Task: estimate the r2SCAN+D3(BJ)-ATM result for NaHF₂ in Pnnm.
Answer: mean electronic relative permittivity 1.746 and long-wavelength refractive index (mean over directions) 1.321
When NaHF2 (R-3m) is measured, the refractive index is 1.331 (at 589 nm, greatest principal value).

Task: estimate the DFT-PBEsol result for Ag₂ZnTiTe₄ in I4̄.
Answer: volume 29.7 Å³ per atom